alpha-stannous oxide; LDA; lowest optical-branch frequency at the BZ center (negative for an imaginary mode) 119.2 cm⁻¹
TiVSiGe in No. 6; PET-MAD-S 1.6 (machine-learned potential); lowest optical-branch frequency at the BZ center (negative for an imaginary mode) 85.54 cm⁻¹
Hf4Zr3N7 in R-3m; PET-OMAD-S (machine-learned potential); lowest optical-branch frequency at the BZ center (negative for an imaginary mode) 67.09 cm⁻¹
InAlPSb in P3m1; PET-MAD-S 1.6 (machine-learned potential); lowest optical-branch frequency at the BZ center (negative for an imaginary mode) 51.48 cm⁻¹
CdZnTe2 in R3m, -3.6% biaxial strain in the (0001) plane, other dimensions held; PBE; lowest optical-branch frequency at the BZ center (negative for an imaginary mode) 28.31 cm⁻¹
RbYTiO4 in I4mm; PBEsol; lowest optical-branch frequency at the BZ center (negative for an imaginary mode) -131.2 cm⁻¹; average high-frequency dielectric constant 4.087
Mg2ZnO3 in P-3m1, +2% uniaxial strain along [0001]; LDA; lowest optical-branch frequency at the BZ center (negative for an imaginary mode) 149.6 cm⁻¹
indium sulphide (In2S3) in No. 166, +1.5% (0001) biaxial strain; LDA; lowest optical-branch frequency at the BZ center (negative for an imaginary mode) -95.16 cm⁻¹
tungsten trisulphide (WS3) in No. 221, -2.4% (111) biaxial strain; GFN1-xTB (tight binding); lowest optical-branch frequency at the BZ center (negative for an imaginary mode) 79.01 cm⁻¹
Ca3PSb in Pmm2; PBEsol; lowest optical-branch frequency at the BZ center (negative for an imaginary mode) 66.04 cm⁻¹
tantalum arsenide (TaAs) in No. 109, (001) biaxial strain, ε∥ = -2.25%, ε⊥ = 0; PBE; lowest optical-branch frequency at the BZ center (negative for an imaginary mode) 127.0 cm⁻¹
NaCl-type tin monophosphide, uniaxial [001] strain of -3%; vdW-DF2; lowest optical-branch frequency at the BZ center (negative for an imaginary mode) -92.96 cm⁻¹
tetragonal SiS2 in I-42d; PBE; lowest optical-branch frequency at the BZ center (negative for an imaginary mode) 115.2 cm⁻¹
HfSi in Cmmm; PBEsol; lowest optical-branch frequency at the BZ center (negative for an imaginary mode) 96.45 cm⁻¹
LaZnPO in No. 129; PET-OMAD-S (machine-learned potential); lowest optical-branch frequency at the BZ center (negative for an imaginary mode) 43.56 cm⁻¹
Ga4TeSeS2 in No. 156; SevenNet-0+D3(BJ) (machine-learned potential); lowest optical-branch frequency at the BZ center (negative for an imaginary mode) 18.14 cm⁻¹